Calculated properties

Within DD-r2SCANH, BaSrHf3Se8 (space group Cm, No. 8) (constrained to the BaSrHf3S8 lattice) is found to have a calculated band gap of 2.03 eV.

Within PET-OMAD-S (machine-learned potential), ordered Hg0.25Cd0.75Te (space group I-42m, No. 121) is found to have a formation energy of -0.32 eV/atom.

Within PBEsol, Sc2ZnO4 (space group R3m, No. 160) (at 8 gigapascals) (remark: doubtful: two programs disagree under PBEsol) is found to have an orientation-averaged phonon thermal conductivity at 300 K of 6.468 W m⁻¹ K⁻¹, a lattice thermal conductivity κL along c at 300 K of 4.960 W m⁻¹ K⁻¹ and a directionally averaged lattice thermal conductivity at 300 K without isotope scattering of 6.527 W m⁻¹ K⁻¹.

Ru4Al3Ge (space group Pmmm, No. 47) was studied in LAK, where its formation energy equals -0.65 eV/atom.

Co2ZrGe2 (space group I4/mmm, No. 139) was studied in HSE06, where its density of states within about 0.2 eV of the Fermi energy equals 0.328 states/eV per atom, its G_VRH equals 102.9 GPa, its Young's modulus (Voigt–Reuss–Hill average) equals 259.9 GPa, its elastic constant C11 equals 299.2 GPa, its elastic constant C12 equals 124.9 GPa and its elastic constant C13 equals 119.8 GPa.

antifluorite dilithium oxide (uniaxial strain ε = +2.4% along [110]) was studied in HSE06, where its calculated lowest direct bandgap equals 6.956 eV.

Ga2AlPTe3 (space group Cm, No. 8) was studied in PET-OMAD-S (machine-learned potential), where its volume per atom equals 27.1 A^3/atom.

tantalum(III) nitride (space group P-62m, No. 189) (+1.6% (0001) biaxial strain, out-of-plane dimension fixed) was studied in PBEsol, where its density of states within about 0.2 eV of the Fermi energy equals 0.101 states/eV per atom, its strain energy equals 13.62 meV/atom and its avg. in-plane stress (+ = tension) equals 11.74 GPa.